Simulation summary

transition-state theory on ωB97M-V gives the gas-phase reaction La(OMe)3 + NH3 → La(NH2)(OMe)2 + MeOH (remark: not checked against measurements; the saddle lies below the separated products; the reactants first form a complex; the barrier from the reactants' complex may be much higher) a log10 of the rate per molecule in s⁻¹ under 100 Pa of the co-reactant (300 °C) of 0.1 and a log10 of the rate per molecule in s⁻¹ under 100 Pa of the co-reactant (400 °C) of 1.3. transition-state theory on ωB97M-V//PBE0-D3(BJ) gives the gas-phase reaction TaMe5 + H2S → TaMe4(SH) + CH4 (remark: not checked against measurements; the barrier from the reactants' complex may be much higher) a log10 of the rate per molecule in s⁻¹ under 100 Pa of the co-reactant (200 °C) of -2.2, a log10 of the rate per molecule in s⁻¹ under 100 Pa of the co-reactant (300 °C) of -1.5 and a log10 of the rate per molecule in s⁻¹ under 100 Pa of the co-reactant (400 °C) of -1.0. transition-state theory on CCSD(T)//PBE0-D3(BJ) gives the gas-phase reaction IrBr3 + NH3 → IrBr2(NH2) + HBr (remark: not checked against measurements; a ground state's spin is unsure; the program warned about an electronic state; the products need a change of spin; the barrier from the reactants' complex may be much higher) a log10 of the rate per molecule in s⁻¹ under 100 Pa of the co-reactant (200 °C) of -0.6, a log10 of the rate per molecule in s⁻¹ under 100 Pa of the co-reactant (300 °C) of 0.1 and a log10 of the rate per molecule in s⁻¹ under 100 Pa of the co-reactant (400 °C) of 0.5.